First-principles data

Calculations on monoclinic Mo₂STe₂Se (space group Pm) with DFT-LDA (remark: doubtful: it includes the strain energy of another functional's geometry) yield an enthalpy of mixing ΔH_mix from the Pm end members Mo₂STe₃ and Mo₂SSe₃ of -45.43 meV atom⁻¹.